Computed values

| Compound | Space group | Case | Method | Remark | Result |
|---|---|---|---|---|---|
| OsCl4 | Cmmm, orthorhombic | - | r2SCANh | - | calculated widest band gap in the vicinity of the Fermi level 1.868 eV; calculated gap between the highest occupied and lowest unoccupied levels 1.868 eV; highest spin magnetic moment among all atomic sites 1.247 μB |
| Sn5Ag (0 1 0) surface | Cmmm, orthorhombic | 14.7 Å thick film | DFT (r2SCAN) | doubtful | mean density of states in a window of roughly ±0.2 eV centred on EF 0.449 states/eV per atom |
| NbLaNaKO5 | P4/nmm, tetragonal | Ta replacing Nb, 1 in every 4 substituted | DFT (r2SCAN) | doubtful | substitution energy -0.58 eV |
| Cu2Ag5Co7 | P3m1, trigonal | Au replacing Cu (site 1 of 2), with 16.7% gold | DFT (r2SCAN) | - | mean density of states in a window of roughly ±0.4 eV centred on EF 0.598 states/eV per atom; spin polarization ratio near the Fermi energy -56.19 %; total spin magnetic moment of the cell 38.27 μB; highest spin magnetic moment among all atomic sites 1.983 μB |
| MnRb2I6 | Fm-3m, cubic | - | MS0 | - | net magnetization 0.33 μB/atom |
| Mn2Ni5Si | Pbam | Mo substituting for Mn, 1 in 8 | BEEF-vdW | - | mean density of states in a window of roughly ±0.4 eV centred on EF 0.675 states/eV per atom; spin polarization ratio near the Fermi energy -16.39 %; total spin magnetic moment of the cell 35.28 μB; highest spin magnetic moment among all atomic sites 3.503 μB |
| AgPd3Ca4 | Pmm2, orthorhombic | - | DFT (LDA) | - | calculated band gap Eg 0.00 eV |
| Ga2Zn3Ge3N8 | Cmm2, orthorhombic | Pb replacing Ga (site 1 of 2), 1 in every 4 substituted | DFT (r2SCAN) | - | substitution energy 3.85 eV |
| NiIr2Ge4 | C2/m, monoclinic | - | MACE-MPA-0 (machine-learned potential) | - | modulus of rigidity (Hill average) 43.26 GPa; E_Hill 113.5 GPa; Poisson's ratio (Hill) 0.312; longitudinal sound velocity vl (polycrystalline) 3.930 km/s; polycrystalline shear wave velocity 2.054 km/s; Debye characteristic temperature from elastic data 266.2 K |
| IrCsS2 | P63/mmc, hexagonal | - | hybrid DFT (HSE06) | - | calculated band gap Eg 2.25 eV |
| AlAg7 | I4/mmm, tetragonal | - | PET-OMat-S (machine-learned potential) | - | cell volume per atom 17.5 Å³ per atom |
| CsKNa2Te2 | P-3m1 | - | DFT-PBEsol | - | formation energy per atom -0.98 eV/atom |